Simulation summary

## cubic BN, Ba-for-B substitution
DFT-r2SCAN results
remark: this charge state isn't settled
QTAIM charge of the Ba atom with the defect in the +3 charge state: 1.60 e
QTAIM charge of the Ba atom with the defect in the +2 charge state: 1.61 e
QTAIM charge of the Ba atom with the defect in the +1 charge state: 1.57 e
QTAIM charge of the Ba atom with the defect in the -1 charge state: 1.26 e